Simulation summary

Q: What does PBEsol+U give for the (11-20) surface of rhombohedral Gd1 K1 S2 in R-3m (thickness t = 8.1 Å) (remark: doubtful: it includes the strain energy of another functional's geometry)?
A: The surface energy is 0.71 J/m².

Task: estimate the hybrid DFT (HSE06) result for the (1 0 0) surface of triclinic Au1 I7 Pb2 in P-1 (thickness t = 4.3 Å).
Answer: calculated band gap 1.63 eV